Calculated properties

Calculations on Th3P4-type La3S4 with DFT (r2SCAN) yield a phonon energy ħω below which 50% of the resistivity ρ(77 K) arises of 9.6 meV.
Calculations on YRhB4 (Pbam) with DFT-PBEsol yield a phonon energy ħω below which 50% of the resistivity ρ(77 K) arises of 22 meV.
Calculations on C15 LuIr2 with PBEsol+SOC yield a phonon energy ħω below which 50% of the resistivity ρ(77 K) arises of 11 meV.
Calculations on RhPtZn2 (Fm-3m) with PBEsol+SOC yield a phonon energy ħω below which 50% of the resistivity ρ(77 K) arises of 13 meV.
Calculations on Ca2Zn3Ga (Cm) with DFT (r2SCAN) yield a phonon energy ħω below which 50% of the resistivity ρ(77 K) arises of 12 meV.
With DFT (r2SCAN), we obtain for SmAg2Si2 (I4/mmm) a phonon energy ħω below which 50% of the resistivity ρ(77 K) arises of 12 meV.
With PBEsol+SOC, we obtain for Sc3As2Te (P6_3/mmc) a phonon energy ħω below which 50% of the resistivity ρ(77 K) arises of 18 meV.
With PBEsol+SOC, we obtain for Zr6RuTe2 (P-62m) a phonon energy ħω below which 50% of the resistivity ρ(77 K) arises of 12 meV.